Calculated properties

Ta₂V₂W₃ [R3̄m] by DFT-r2SCAN -> density 15.38 g cm⁻³, mean nearest-neighbor separation 2.680 Å, lattice parameter along the a axis 4.464 Å, unit-cell parameter c 19.05 Å, average Ta-site bond length (14 nearest neighbors) 2.915 Å
Ca₂AgAu [Amm2] by DFT-r2SCAN -> density 6.176 g cm⁻³, mean nearest-neighbor separation 3.002 Å, lattice parameter along the a axis 4.603 Å, unit-cell edge length b 4.035 Å, unit-cell parameter c 11.15 Å, average Ag-site bond length (9 nearest neighbors) 3.085 Å
CdCoS₂ [P4̄m2] by r2SCAN+rVV10 (remark: not the ground state) -> density 4.865 g cm⁻³, mean nearest-neighbor separation 2.494 Å, lattice parameter along the a axis 4.346 Å, unit-cell parameter c 4.255 Å, average Cd-site bond length (4 nearest neighbors) 2.494 Å
ZrMgSi [P6̄m2] by DFT-r2SCAN -> density 4.297 g cm⁻³, mean nearest-neighbor separation 2.652 Å, lattice parameter along the a axis 4.268 Å, unit-cell parameter c 3.519 Å, average Mg-site bond length (3 nearest neighbors) 2.464 Å
ScRhNiGa [F4̄3m] by DFT-r2SCAN -> density 8.050 g cm⁻³, mean nearest-neighbor separation 2.645 Å, lattice parameter along the a axis 6.109 Å, average Ga-site bond length (8 nearest neighbors) 2.645 Å
Ba2ZnGe [Amm2] by DFT-r2SCAN -> density 4.985 g cm⁻³, mean nearest-neighbor separation 3.051 Å, lattice parameter along the a axis 4.502 Å, unit-cell edge length b 4.854 Å, unit-cell parameter c 12.58 Å, average Zn-site bond length (2 nearest neighbors) 2.648 Å
MgCdHg₂Te₄ [P4̄2m] by DFT-HSE06 -> density 6.228 g cm⁻³, mean nearest-neighbor separation 2.817 Å, lattice parameter along the a axis 6.547 Å, unit-cell parameter c 6.520 Å, average nearest-neighbor distance around Cd (CN = 4) 2.838 Å, average nearest-neighbor distance around Hg (CN = 4) 2.842 Å
ZrSb2O6F2 [P-3m1] by r2SCAN+D3(BJ) -> density 4.773 g cm⁻³, mean nearest-neighbor separation 1.870 Å, lattice parameter along the a axis 6.086 Å, average Sb-site bond length (4 nearest neighbors) 1.853 Å
cubic Rb₂GeF₆ [Fm3̄m] by DFT-r2SCAN (remark: doubtful) -> density 3.877 g cm⁻³
Pt₂PdAu₃ [P3̄m1] by DFT-r2SCAN -> density 18.53 g cm⁻³, mean nearest-neighbor separation 2.818 Å, lattice parameter along the a axis 5.649 Å, unit-cell parameter c 7.053 Å, average nearest-neighbor distance around Pd (CN = 12) 2.842 Å, average nearest-neighbor distance around Au (CN = 12) 2.845 Å
HgBeS₂ [Cm] by DFT-r2SCAN -> density 5.881 g cm⁻³, mean nearest-neighbor separation 2.216 Å, lattice parameter along the a axis 12.43 Å, unit-cell edge length b 3.705 Å, unit-cell parameter c 6.780 Å, angle between the a and c axes of the conventional cell 98.12 °
In₂Ga₄As₃NSb₂ [P1] by DFT-r2SCAN -> density 5.716 g cm⁻³, mean nearest-neighbor separation 2.310 Å, lattice parameter along the a axis 7.020 Å, unit-cell edge length b 7.048 Å, unit-cell parameter c 7.078 Å, average nearest-neighbor distance around As (CN = 4) 2.532 Å
Ga₄PN₃ [Cm] by DFT-r2SCAN -> density 5.440 g cm⁻³, mean nearest-neighbor separation 2.013 Å, lattice parameter along the a axis 12.43 Å, unit-cell edge length b 3.357 Å, unit-cell parameter c 5.809 Å, angle between the a and c axes of the conventional cell 117.6 °
PtNi₄Al₅ [P4/mmm] by DFT-r2SCAN -> density 7.638 g cm⁻³, mean nearest-neighbor separation 2.501 Å, lattice parameter along the a axis 2.901 Å, unit-cell parameter c 14.59 Å, average Pt-site bond length (8 nearest neighbors) 2.645 Å
Au₂ZnSnS₃Te [Cm] by DFT-r2SCAN -> density 6.649 g cm⁻³, mean nearest-neighbor separation 2.407 Å, lattice parameter along the a axis 8.226 Å, unit-cell edge length b 7.889 Å, unit-cell parameter c 7.407 Å, angle between the a and c axes of the conventional cell 123.6 °
CaZr2Ni2 [I4/mmm] by DFT-r2SCAN -> density 5.594 g cm⁻³, mean nearest-neighbor separation 2.634 Å, lattice parameter along the a axis 4.534 Å, unit-cell parameter c 9.818 Å, average Ni-site bond length (5 nearest neighbors) 2.552 Å